Simulation summary

amorphous In-Ga-Zn oxide (In:Ga:Zn = 1:4:1), In atom (bonded to 6 O; 3.28 Å from the defect) at an O vacancy holding one H (charge +1; as H on metal; the missing O was bonded to 1 In, 1 Ga and 2 Zn; nearest metals Zn at 1.9 Å, Zn at 1.9 Å, In at 2.2 Å, Ga at 2.5 Å and Ga at 3.6 Å)
functional: LAK on r2SCAN geometries
remark: such values missed their lab check, which had only other elements; a learned potential made the glass; the sign means little, as η is near 1
QCC C_Q for In-115: 256 MHz

zinc blende ZnSe (space group F-43m), substitutional iron on the zinc site, most stable geometry for each charge state
functional: hybrid DFT (HSE06)
remark: not checked against measurements
diagonal component of the isotropic elastic dipole tensor, P11 = P22 = P33 (charge state 0, positive for lattice expansion): 0.7 eV

amorphous In-Ga-O with In:Ga = 1:1, O atom (bonded to 2 In and 2 Ga; 2.85 Å from the defect) at an O vacancy (charge 0; the missing O was bonded to 3 In and 1 Ga; nearest metals Ga at 1.5 Å, In at 2.0 Å, In at 2.4 Å, In at 2.5 Å and Ga at 3.5 Å)
functional: DFT (r2SCAN)
remark: such values missed their lab check; a learned potential made the glass
¹⁷O quadrupolar coupling constant C_Q: -3.18 MHz
asymmetry ηQ of the quadrupole coupling tensor: 0.56

BN (boron nitride) (space group F-43m), substitutional magnesium on the boron site neighboring hydrogen in an interstitial position, charge 0, nearly C3v symmetry, local vibrational mode: the only one, mainly a stretch of N-H
functional: PBEsol at r2SCAN's lattice
harmonic frequency: 3364 1/cm

amorphous AlF3 model, ligand transfer F* + BCl3 → Cl* + BFCl2, which hands Cl to a top Al atom (originally bonded to 5 F), lateral cell area of 1.39 nm²
functional: ωB97M-V//r2SCAN+rVV10
remark: r2SCAN+rVV10 missed its lab check on barriers; one site of one small amorphous model; the barrier may be largely the molecule's release from another site
barrier height measured from the adsorbed state: 0.53 eV
transition-state energy relative to the separated reactants: -0.17 eV
reverse reaction barrier with the products still adsorbed: 0.81 eV
overall barrier including desorption (largest rise from any state to a later one): 0.67 eV

In2O3 with an amorphous structure, H atom (neighbours In at 1.82 Å (which has 4 O), In at 2.13 Å (5 O), In at 2.44 Å (4 O); nearest O at 2.79 and 2.81 Å) at an O vacancy holding two H (charge +2; as one H on metal and a hydroxyl; the missing O was bonded to 4 In; nearest metals In at 2.0 Å, In at 2.3 Å, In at 2.4 Å, In at 2.9 Å and In at 4.0 Å)
functional: HSE06 on r2SCAN geometries
remark: such values missed their lab check, which had only other elements; a learned potential made the glass
C_Q (e²qQ/h) of ²H: 0.042 MHz
asymmetry ηQ of the quadrupole coupling tensor: 0.47

amorphous In-Ga-Zn-O (In:Ga:Zn = 2:1:2), O atom (neighbours Zn at 1.95 Å (which has 4 O), Ga at 2.15 Å (5 O), In at 2.18 Å (6 O), In at 2.24 Å (6 O); 3.5 Å from the defect) at an O vacancy (charge 0; the missing O was bonded to 2 Ga and 1 Zn; nearest metals Ga at 1.3 Å, Zn at 1.9 Å, Ga at 2.7 Å, Zn at 2.8 Å and In at 3.4 Å)
functional: HSE06 ΔSCF on r2SCAN geometries
remark: not checked against measurements; a learned potential made the glass; includes a lasting rearrangement of the glass
oxygen 1s core-level binding energy minus its mean value in the film without defects: -0.03 eV

Ti2N (dititanium nitride) (space group P4_2/mnm), bound B–vacancy pair, with the vacancy on the Ti site,, B at a site neighboring 1 N
functional: DFT (r2SCAN)
remark: not checked against measurements
vacancy trapping energy of interstitial boron neglecting zero-point energy (positive when trapping is favorable): 0.21 eV
binding energy Eb between the vacancy and the B interstitial (zero-point vibrations included, positive if binding is favourable): 0.23 eV